Simulation summary

- interstitial Cu at the Σ13 (510)[001] symmetric tilt grain boundary in diamond-cubic Si, charge state q = +1, one solute per 1.51 nm² of boundary: HSE (remark: not checked against measurements; no finite-size charge correction) E_seg at the most stable segregation site, relative to an interstitial site in bulk Si (negative if bound) -0.40 eV